Simulation summary

amorphous form of HfF<sub>4</sub>, reaction Hf(acac)3* + F* + Sn(acac)2(g) → Hf(acac)4* + SnF(acac)(g) at a top Hf atom (originally bonded to 6 F), 1.39 nm² cell; ωB97M-V//r2SCAN+rVV10 (remark: not checked against measurements; a state may be metastable; crowded by its periodic images; includes a rearrangement of the surface; one site of one small amorphous model); reaction energy of the ligand's uptake: 0.64 eV
SiH4 adsorbed on amorphous SiO2 with 4.1 OH per nm², coverage 0.69 per nm², intact; RPA+rSE@PBEsol//r2SCAN+rVV10 (remark: not checked against measurements; one small patch, and a learned potential made the glass; the surface is metastable, as it has a lower form); adsorption energy (negative if bound): -0.31 eV
CH<sub>3</sub>CCC(CH<sub>3</sub>)O on CsCl-structured RuSi(110), mixed Ru/Si termination; detailed balance with unit sticking on r2SCAN+rVV10//rev-vdW-DF2 (remark: the same calculation in rev-vdW-DF2 missed its lab check on binding energies); log10 of the desorption rate constant in s⁻¹ (200 °C): -7.9; log10 of the desorption rate constant in s⁻¹ (300 °C): -3.0; log10 of the desorption rate constant in s⁻¹ (400 °C): 0.4
Ru (space group P6<sub>3</sub>/mmc, No. 194), free-standing 1.07 nm thick (0001) film, 5 atomic layers, with 7.9 O atoms/nm² adsorbed in an ordered layer on the top face, 300 K, current along [1-100]; PBEsol on rescaled r2SCAN geometries (remark: not checked against measurements); ballistic conductance per width (Fermi level shifted by -0.2 eV): 18.8 G₀/nm; ballistic conductance per width (Fermi level shifted by -0.1 eV): 18.6 G₀/nm; ballistic conductance per width (Fermi level shifted by +0.1 eV): 19.7 G₀/nm; ballistic conductance per width (Fermi level shifted by +0.2 eV): 20.3 G₀/nm
Si atom transfer from adsorbed SiCH3 to the Al-terminated θ-CuAl2(001) surface, leaving CH3*; r2SCAN+rVV10//rev-vdW-DF2 (remark: not checked against measurements); reaction energy (each species adsorbed separately): -0.13 eV
OH-terminated amorphous InGaZnO<sub>4</sub> (6.9 OH nm⁻²), surface Ga atom (bonded to 4 O, and to Cl of the adsorbate; 2.0 Å below the adsorbate-free surface's top heavy atom) beside intact adsorbed AlCl3, coverage 0.86 per nm²; r2SCAN on r2SCAN+rVV10 geometries (remark: one small patch, and a learned potential made the glass; the surface is metastable, as it has a lower form; a bond of the surface opens); Bader charge of Ga (ground state): 1.89 e; Bader charge of Ga (with the core hole, counting its charge): 2.24 e
AlH(N(CH<sub>3</sub>)<sub>2</sub>)* → Al(N(CH<sub>3</sub>)<sub>2</sub>)* + H* on the Al/Co-terminated CoAl(110) surface; harmonic transition-state theory on r2SCAN+rVV10//rev-vdW-DF2 (remark: the same calculation in rev-vdW-DF2 missed its lab check on barriers; the slab's lower magnetic state isn't used); log10 of the backward rate constant in s⁻¹ (300 °C, per site at unit coverages): 12.0
layer of atomic oxygen adsorbed on the silicon-terminated (10-11) face of hexagonal MoSi<sub>2</sub>, 1.07 nm² cell; RPBE//rev-vdW-DF2 (remark: not checked against measurements; lies above a mixture of thinner and denser layers in rev-vdW-DF2); mean formation energy per adsorbate (3.7 per nm², against O2(g)): -3.11 eV; mean formation energy per adsorbate (9.4 per nm², against O2(g)): -3.19 eV
Al adatom on free-standing monovacancy graphene (one C atom missing); RPBE on r2SCAN+rVV10 geometries (remark: the same calculation in r2SCAN+rVV10 missed its lab check); binding energy (at its deepest site, against the free atom, positive if bound): 4.90 eV; energy relative to the free atom (at the transition state for passing through): -3.16 eV; energy relative to an adatom on the pristine sheet (at its deepest site): -4.25 eV; energy relative to an adatom on the pristine sheet (at the transition state for passing through): -2.51 eV
Zr–O bond cleavage in Zr(OH)<sub>3</sub>-OZr(OH)<sub>3</sub> (a cluster model of ZrO<sub>2</sub>) by HF<sub>2</sub>⁻ in aqueous solution, 3 further explicit waters, etchant at 1 mol/L, a path on which the metal first binds the new group; ωB97M-V/C-PCM//B3LYP-D4 (remark: this method missed its lab check; the metal has fewer neighbors than in many solids, so may react far more easily than its film; the metal may hold too few waters; ωB97M-V's barriers on metals are below measured ones; forms with a further bridge, which can be much lower, were left out); Gibbs energy barrier at 25 °C (largest rise from the reactants or any minimum reached first): 67.1 kJ/mol; log10 of the Eyring rate per bond in s⁻¹ (25 °C, 1 mol/L of etchant): 1.0
O<sub>2</sub> adsorbed on the clean Rh(111) surface, coverage 1.01 per nm², intact; r2SCAN+rVV10; deformation energy of the surface: 0.13 eV; deformation energy of the adsorbate: 1.08 eV; interaction energy of the deformed adsorbate and surface: -2.90 eV; nonlocal dispersion term of the adsorption energy: -0.19 eV; zero-point energy change on adsorption: 0.04 eV; highest harmonic wavenumber of the adsorbate: 744 cm-1
aqueous [ScF<sub>3</sub>(H<sub>2</sub>O)<sub>3</sub>] complex, octahedral, singlet; ωB97M-V/SMD//B3LYP-D4 with no outer waters; Wiberg bond order from Sc to F: 0.62; Wiberg bond order from Sc to water: 0.27
gas-phase reaction MoH2Cp2 → MoHCp2 + H; optB88-vdW//PBE0-D3(BJ) (remark: not checked against measurements); reaction enthalpy at 298 K: 289.9 kJ/mol
strained Si<sub>0.5</sub>Ge<sub>0.5</sub>(001)-(2×1):H, lattice-matched in plane to Si (strain −2.0%), reaction SiH4(g) + H* → SiH3* + H2(g) (exchange with a surface group; the molecule's Si atom gives one of its own H atoms to the leaving group, and takes the surface's) at a surface Si atom, 2.36 nm² cell; transition-state theory on HSE06-D3(BJ)//r2SCAN+rVV10 (remark: not checked against measurements; one random arrangement of the alloy); log10 of the rate of crossing the barrier in s⁻¹ (from the gas at 1 Torr, per free site, 400 °C): -10.6; log10 of the rate of crossing the barrier in s⁻¹ (from the gas at 1 Torr, per free site, 600 °C): -6.8; log10 of the rate of crossing the barrier in s⁻¹ (from the gas at 1 Torr, per free site, 800 °C): -4.4; log10 of the rate of crossing the barrier in s⁻¹ (from the gas at 1 Torr, per free site, 1000 °C): -2.7; log10 of the rate constant of crossing the barrier in s⁻¹ (from the adsorbed state, 400 °C): -4.0; log10 of the rate constant of crossing the barrier in s⁻¹ (from the adsorbed state, 600 °C): 0.1
β-Ga<sub>2</sub>O<sub>3</sub> (space group C2/m, No. 12), P<sub>Ga</sub>, tetrahedral Ga site, charge +2; DFT (PBEsol); on-site force constant of P (softest direction): 49.9 eV/Å²; on-site force constant of P (intermediate direction): 54.7 eV/Å²; on-site force constant of P (stiffest direction): 57.2 eV/Å²
corundum (Al<sub>2</sub>O<sub>3</sub>), V<sub>O</sub>, charge +1, spin 1/2, about C2 symmetry, nucleus: O with 4 Al at 1.86 to 2.00 Å, 1.93 Å from the atom with the most spin, mean of 2 alike; HSE06 hybrid DFT; net p spin on the atom (in its PAW sphere): 0.017 electrons